HSE06 gives As on O's site in monoclinic ZrO2 in P21/c (charge +2, spin 1/2, on the O site with 3 Zr at a mean 2.09 Å, about C1 symmetry, nucleus: Zr with 6 O at 2.05 to 2.21 Å and 1 As at 2.58 Å, 2.58 Å from the atom with the most spin) (remark: this charge is never the stable one; the isotropic part lacks core polarization) an axial ⁹¹Zr hyperfine coupling b (A∥ = a + 2b) of -5.59 MHz.
HSE06 gives N on O's site in HfZrO4 in Pc (polar orthorhombic phase, Hf and Zr in alternate (001) planes, charge +2, spin 1/2, on the O site with 2 Hf and 1 Zr at a mean 2.11 Å, about C1 symmetry, nucleus: Zr with 6 O at 2.05 to 2.23 Å and 1 N at 2.22 Å, 2.22 Å from the atom with the most spin) (remark: the isotropic part lacks core polarization) an axial ⁹¹Zr hyperfine coupling b (A∥ = a + 2b) of -0.21 MHz.